## amorphous SiO2 with a surface OH density of 4.1 nm⁻², etch step (*O)SiF3 + PF3(g) → *OPF2 + SiF4(g) (PF3 breaking the last Si-O back bond; once the site has reacted with 2 HF), at the silicon atom originally bound to fluorine at 1.56, 1.57 and 1.57 Å and to oxygen at 1.60 Å, with the 1.60 Å bond being cleaved, 1.45 nm² slab model
r2SCAN+rVV10 results
remark: not checked against measurements; a better way to the gas may need less; one patch of a glass that a learned potential made; one site of one small amorphous model; the surface is metastable, as it has a lower form
desorption energy of the gas-phase product: 0.33 eV